{"formula": "LuPd2Ge", "sg": "Pnma", "case": "(101) surface", "xc": "r2SCAN", "adsorption energy of the undissociated H2S molecule with the r²SCAN meta-GGA [eV]": -0.93}
{"formula": "La2Pt6Al", "sg": "P-3m1", "case": "(10-10) surface", "xc": "r2SCAN", "adsorption energy of the undissociated H2S molecule with the r²SCAN meta-GGA [eV]": -0.82}
{"formula": "Ni7Pt5", "sg": "P2", "case": "(13-1) surface", "xc": "r2SCAN", "adsorption energy of the undissociated H2S molecule with the r²SCAN meta-GGA [eV]": -0.72}
{"formula": "La3Pt4In4", "sg": "Immm", "case": "(011) surface", "xc": "r2SCAN", "adsorption energy of the undissociated H2S molecule with the r²SCAN meta-GGA [eV]": -0.65}
{"formula": "Co4Pt", "sg": "I4/m", "case": "(121) surface", "xc": "r2SCAN", "adsorption energy of the undissociated H2S molecule with the r²SCAN meta-GGA [eV]": -0.65}
{"formula": "hexagonal Ni3In", "case": "(0001) surface", "xc": "r2SCAN", "adsorption energy of the undissociated H2S molecule with the r²SCAN meta-GGA [eV]": -0.85}
{"formula": "GdNiZn", "sg": "Pnma", "case": "(210) surface", "xc": "r2SCAN", "adsorption energy of the undissociated H2S molecule with the r²SCAN meta-GGA [eV]": -0.65}
{"formula": "Co3Ni8", "sg": "C2/m", "case": "(113) surface", "xc": "r2SCAN", "adsorption energy of the undissociated H2S molecule with the r²SCAN meta-GGA [eV]": -0.70}